{"formula": "OSG (SiCOH) with one methyl group per Si atom (modeled as Si22C22O33H66)", "case": "one CH4 molecule, bottleneck geometry for a single cell: centre to nearest atom of the empty glass 1.76 Å, shortest guest–glass separation H···H 2.08 Å", "xc": "r2SCAN+rVV10", "remark": "not checked against measurements; the glass is a bond-switching model; the gas only turns or shifts at the saddle; a lower path may be missing; the top is approximate, as no saddle converged", "overall permeation barrier along the optimal minimum-energy path (MEP) through the glass, referenced to the isolated gas species [eV]": 0.52, "E_TS − E_min for diffusion (TS: highest point of the easiest path through the glass, min: lowest-energy site) [eV]": 0.76, "ΔE_ZPE for the barrier to permeation [eV]": 0.08}
{"formula": "gas-phase ion-pair formation e⁻ + ZrF4(OMe2) → ZrF3(OMe2)⁺ + F⁻ + e⁻", "xc": "r2SCAN-D4//ωB97X-D3(BJ)", "remark": "not checked against measurements", "thermodynamic threshold (T = 0 K) [eV]": 9.21}
{"formula": "reaction Ru(EtCp)(dmpd)* + O* → Ru(dmpd)* + cyclo[C(CH2CH3)(O)CHCHCHCH]* on Ru(0001) precovered with 7.5 O per nm²", "case": "1.59 nm² cell, dmpd: 2,4-dimethylpentadienyl", "xc": "harmonic transition-state theory on optB88-vdW//rev-vdW-DF2", "remark": "the same calculation in rev-vdW-DF2 missed its lab check on clean surfaces' barriers; the path may rise further; only an estimate, as no saddle converged; may be too fast, as any rise to the separated fragments isn't counted", "log₁₀(k_1/s⁻¹), forward step, per site with θ = 1 for each adsorbed reactant, T = 200 °C": -11.9, "log₁₀(k_1/s⁻¹), forward step, per site with θ = 1 for each adsorbed reactant, T = 300 °C": -7.4, "log₁₀(k_1/s⁻¹), forward step, per site with θ = 1 for each adsorbed reactant, T = 400 °C": -4.3}
{"formula": "tetragonal (P42/nmc) ZrO2 with La on 6.25% of the cation sites and compensating vacancies on 1.56% of the O sites", "case": "clamped to the polar phase's (111) plane at 0% biaxial strain, in its own lowest orientation, one quasi-random Zr30La2O63 cell", "xc": "DFT-PBEsol", "remark": "the same calculation in r2SCAN+rVV10 missed its lab check", "mean static dielectric constant at fixed strain": 48.3, "zero-frequency out-of-plane permittivity, strain-clamped, with the fourfold axis roughly 55° from the film normal": 47.2, "ε_min^S (static, smallest principal value)": 22.6, "intermediate principal value of the clamped static dielectric tensor": 57.9, "highest principal static k value at fixed strain": 64.5}
{"formula": "gas-phase dissociative electron attachment e⁻ + WEtF5 → WF5 + C2H5⁻", "xc": "B2GP-PLYP-D3(BJ)//ωB97X-D3(BJ)", "remark": "not checked against measurements", "thermodynamic threshold (T = 0 K) [eV]": 2.32}
{"formula": "WAl5", "sg": "P6322", "case": "(10-11) surface, outer planes as cut: Al/Al/Al/Al at depths of 0.0/0.3/0.7/1.0 Å", "xc": "RPBE//rev-vdW-DF2", "remark": "not checked against measurements", "vacuum work function [eV]": 4.13}
{"formula": "gadolinium-doped HfO2, monoclinic P21/c polymorph, 12.5% cation-site substitution, 3.12% of O sites vacant as compensation", "case": "lattice-matched to the polar phase's (001) plane under +2% biaxial strain, own minimum-energy orientation, cation disorder from a single Hf28Gd4O62 SQS", "xc": "r2SCAN+rVV10", "mean atomic charge of Gd from Bader analysis [e]": 2.20, "mean atomic charge of Hf from Bader analysis [e]": 2.71, "mean atomic charge of O from Bader analysis [e]": -1.37}
{"formula": "an S vacancy near the interface of amorphous HfO2 on monolayer WS2", "case": "1.5 Å into the monolayer WS2 from interface 1, total charge +1, reaction: H in the S vacancy → the vacancy + H on a nearby anion", "xc": "r2SCAN+rVV10 + transition-state theory with a kT/h prefactor", "remark": "one path at one site in one model; not checked against measurements", "log₁₀ of the forward reaction rate (s⁻¹) including zero-point energy at 125 °C": -8.6, "log₁₀ of the forward reaction rate (s⁻¹) including zero-point energy at 400 °C": 0.4, "zero-point-corrected log10 of the reverse reaction rate in s⁻¹ at 125 °C": -19.9, "zero-point-corrected log10 of the reverse reaction rate in s⁻¹ at 400 °C": -6.3}
{"formula": "Si(100)-(2×1), with one H on each dimer atom", "case": "etch step (*Si)2(*SiH)SiH + H(g) → (*Si)2SiH2 + *SiH (H• breaking the Si-Si dimer bond; doped with As; As in place of a subsurface Si, two bonds from the site), 1.18 nm² cell", "xc": "rev-vdW-DF2//r2SCAN+rVV10", "remark": "not checked against measurements", "reaction energy with the separated reactants as the zero of energy [eV]": -2.02, "E_rxn at the lowest-energy site found, separated reactants → product [eV]": -2.11}
{"formula": "t-phase ZrO2 (P42/nmc) with 3.12% Cd (cation-site basis) and 1.56% compensating O vacancies (O-site basis)", "case": "stress-free, Zr31CdO63 SQS supercell, one configuration", "xc": "r2SCAN+rVV10", "remark": "this method missed its lab check", "mean static dielectric constant at fixed strain": 46.6, "ε_min^S (static, smallest principal value)": 19.4, "intermediate principal value of the clamped static dielectric tensor": 58.8, "highest principal static k value at fixed strain": 61.8}
{"formula": "W self-diffusion along the Σ11 (113)[1-10] symmetric tilt grain boundary in bcc W", "xc": "DFT-PBEsol", "remark": "the same calculation in r2SCAN missed its lab check", "W vacancy formation energy [eV]": 1.77, "formation energy E_f of the W self-interstitial defect [eV]": 1.56}
{"formula": "reaction N2* → 2 N* on Hf/N-terminated HfN(100)", "xc": "rev-vdW-DF2", "remark": "this method missed its lab check; the program warned about an electronic state; a much lower path may exist; an earlier saddle may be higher", "activation energy from the adsorbed reactant [eV]": 2.60, "apparent activation energy relative to the gas-phase reactant [eV]": 1.91}
{"formula": "gaseous n-C3F7OCH3", "case": "name: heptafluoropropyl methyl ether", "xc": "binary-encounter-Bethe (BEB) theory on Hartree-Fock orbitals with an ωB97M-V threshold", "σ_max (total electron-impact ionization) [Å²]": 14.0}
{"formula": "polar o-phase (Pca21) Hf0.5Zr0.5O2 (011) film with 8 layers of metal ions and vacuum on both sides", "case": "polar c axis, alternating Hf/Zr planes, (1×2) surface cell, 1 O²⁻ added to the positive face and as many removed from the negative face per 75 Å²", "xc": "r2SCAN+rVV10", "remark": "not checked against measurements", "effective CN in cation plane 1, counted from the surface toward which the polarization points": 5.2, "effective CN in cation plane 2, counted from the surface toward which the polarization points": 6.7, "effective CN in cation plane 3, counted from the surface toward which the polarization points": 6.9, "effective CN in cation plane 4, counted from the surface toward which the polarization points": 6.8, "effective CN in cation plane 5, counted from the surface toward which the polarization points": 6.8, "effective CN in cation plane 6, counted from the surface toward which the polarization points": 6.6}
{"formula": "wurtzite GaN", "sg": "P63mc", "case": "Si on N's site, net spin 1 μB at charge +4 and 0 μB at charge +3, in a metastable form at charge +4", "xc": "DFT-r2SCAN", "remark": "it has rearranged away from the named sites; one charge is never the lowest (negative U); the same atoms are lower as another defect; an unsure charge correction; such barriers missed their lab check, and real ones can be far lower", "Marcus activation energy for electron capture by the defect in charge state +4 [eV]": 1.08, "classical barrier for hole capture at charge state +3 (configuration-coordinate diagram) [eV]": 0.09, "hole capture barrier from Marcus theory (initial charge state +3) [eV]": 0.09}
{"formula": "LuNi2Ge2", "sg": "I4/mmm", "xc": "RPBE + Boltzmann transport", "remark": "the same calculation in r2SCAN missed its lab check", "ρ_ph along the a axis at 373 K [micro-ohm cm]": 42.4, "electron-phonon resistivity at 373 K along [001] [micro-ohm cm]": 21.5, "phonon-limited electrical resistivity at 373 K, averaged over directions [micro-ohm cm]": 32.0}
{"formula": "cubic BAs", "case": "molybdenum on the boron site (Mo_B), charge state +1, 2 unpaired electrons, free-carrier scattering neglected, defect concentration 1 × 10²⁰ cm⁻³", "xc": "r2SCAN + T-matrix and Boltzmann transport", "remark": "this method missed its lab check on dopants that give free carriers; leaves out scattering by the defect's spin or reorientation", "lattice thermal conductivity κ_L at 200 K [W m⁻¹ K⁻¹]": 147, "lattice thermal conductivity κ_L at 400 K [W m⁻¹ K⁻¹]": 99.9, "lattice thermal conductivity κ_L at 600 K [W m⁻¹ K⁻¹]": 81.4}
{"formula": "gas-phase dissociative electron attachment e⁻ + BMe(OiPr) → B(OiPr) + CH3⁻", "xc": "B2GP-PLYP-D3(BJ)//ωB97X-D3(BJ)", "remark": "not checked against measurements", "thermodynamic threshold (T = 0 K) [eV]": 2.43}
{"formula": "2H-WSe2", "case": "arsenic on the tungsten site (As_W)", "xc": "r2SCAN+rVV10", "remark": "this charge state isn't settled", "net atomic charge of As from Bader analysis, defect charge state -2 [e]": 0.43}
{"formula": "clean NiSi(010) surface (indexed in Pnma with b as the shortest axis)", "case": "Cl atom (bonded to S, and to Ni of the surface; one of 2 alike) of intact adsorbed SOCl2, surface coverage 0.89 nm⁻²", "xc": "PBEsol ΔSCF on r2SCAN+rVV10 geometries", "remark": "not checked against measurements; the thin slab distorts; the surface is metastable, as it has a lower form; at best metastable, as a reacted form is lower", "BE(Cl 2p3/2) + Φ(adsorbate-free surface) − BE(Cl 2p3/2, Cl bonded to S in SOCl2 gas) [eV]": -3.50}
{"formula": "amorphous In-Ga-Zn oxide (In:Ga:Zn = 4:2:3)", "case": "O atom (bonded to 3 In; 2.77 Å from the defect) at an O vacancy (charge 0; the missing O was bonded to 2 In and 2 Ga; nearest metals Ga at 1.5 Å, Ga at 1.9 Å, In at 2.4 Å, In at 2.5 Å and Zn at 3.5 Å)", "xc": "DFT-r2SCAN", "remark": "not checked against measurements; a learned potential made the glass; it may ionize in a larger cell; with the core hole its sign may differ", "initial-state chemical shift of the O 1s binding energy from its mean in the defect-free film [eV]": 0.02, "O 1s binding energy shift without final-state effects, relative to the same atom in the absence of the defect [eV]": 0.10}
{"formula": "amorphous phase of In-Ga-Zn-O with 2:1:1 cation stoichiometry", "case": "18 Ga atoms, quenched structure 7, no defects", "xc": "DFT-r2SCAN", "remark": "such values missed their lab check; a learned potential made the glass", "⁷¹Ga C_Q magnitude averaged over all sites [MHz]": 17.1, "average absolute ⁷¹Ga NQCC (C_Q) across the 15 sites bonded to 4 O atoms [MHz]": 17.6, "average absolute ⁷¹Ga NQCC (C_Q) across the 3 sites bonded to 5 O atoms [MHz]": 14.8}
{"formula": "interstitial O at the metastable form of the coincidence interface of Si-terminated NiSi2(111) with N-terminated TiN(111)", "case": "one impurity atom per 0.88 nm², near-coincidence match of 7:12 surface cells, in-plane rotation 10.9°, misfit accommodated by straining TiN -2.8% and -2.8%", "xc": "DFT-r2SCAN", "remark": "this method missed its lab check; an idealized interface, with no sites tried inside the TiN; the clean interface may be only metastable; a lower, rearranged form isn't counted; the fracture surfaces are metastable; a lower, rearranged form on a fracture surface isn't counted; the conductor would break within itself first", "Rice-Wang embrittlement energy per solute atom, signed negative for embrittlers and positive for cohesion enhancers, solute ending up on the NiSi2 fracture surface [eV]": -0.38, "change in Griffith work of interfacial separation due to the solute, per unit area, solute on the NiSi2 free surface after cleavage [J m⁻²]": -0.07}
{"formula": "diamond (C)", "case": "molybdenum in an interstitial position (Mo_i)", "xc": "DD-RSH-CAM", "remark": "a lower state may be missing; not converged with the cell's size; this method missed its lab check on levels", "spectral width of the emission at room temperature (e⁻ capture, initial q = +1) [eV]": 0.51}